tetragonal SrTiO3 (I4/mcm), Al on Ti's site next to a vacancy of O, charge +2, spin 1/2, on the O site with 4 Sr and 2 Ti at a mean 2.49 Å, about C1 symmetry, nucleus: Ti with 6 O at 1.83 to 2.28 Å, 2.28 Å from the atom with the most spin, mean of 2 alike; r²SCAN on HSE06 geometries (remark: some of the distortion may be the host's own); e²qQ/h of ⁴⁷Ti: 30.3 MHz; net spin within the atom's Voronoi cell: -0.006 electrons
rutile TiO$_2$ (P4$_2$/mnm), silver dopant on a titanium site, charge 0, spin 1/2, about D2h symmetry, nucleus: Ti with 6 O at 1.90 to 2.01 Å, 3.6 Å from the atom with the most spin, mean of 4 alike; HSE06 (remark: not checked against measurements; this charge is never the stable one); e²qQ/h of ⁴⁷Ti: -25.3 MHz; quadrupole asymmetry parameter: 0.32
monoclinic HfO$_2$ (P2$_1$/c), barium-titanium pair (Ba$_{Hf}$–Ti$_{Hf}$), charge -1, spin 1/2, about C1 symmetry, nucleus: Ti with 6 O at 1.85 to 2.18 Å, part of the defect, 2.97 Å from the atom with the most spin; HSE06 (remark: not checked against measurements; this charge is never the stable one); e²qQ/h of ⁴⁷Ti: -28.0 MHz; quadrupole asymmetry parameter: 0.05
beta-Ga$_2$O$_3$ (C2/m), aluminum-titanium pair (Al$_{Ga}$–Ti$_{Ga}$), charge 0, spin 1/2, on the Ga site with 6 O at a mean 2.00 Å and the Ga site with 6 O at a mean 2.00 Å, about C1 symmetry, nucleus: Ti with 6 O at 1.96 to 2.15 Å, part of the defect and with the most spin; PBEsol on HSE06 geometries (remark: not checked against measurements); e²qQ/h of ⁴⁷Ti: 17.6 MHz